{"compound": "an O vacancy near the interface of orthorhombic HfO2(100) on amorphous SiO2", "system": "3.0 Å into the amorphous SiO2 from interface 1, at a site bonded to 2 Si", "method": "TASK", "remark": "one site in one model; the same calculation in HSE06 missed its lab check", "E(+2/0) − Ev, orthorhombic HfO2 [eV]": 1.81}
{"compound": "O vacancy near the interface of orthorhombic HfO2(100) on amorphous Al2O3", "system": "0.1 Å from interface 2 on the o-HfO2 side, site with 1 Al and 2 Hf neighbours", "method": "r2SCAN", "remark": "one site in one model; a metastable level in HSE06; includes a wider rearrangement of the stack; the same calculation in HSE06 missed its lab check", "E(-1/-2) − Ev, orthorhombic HfO2 [eV]": 4.56}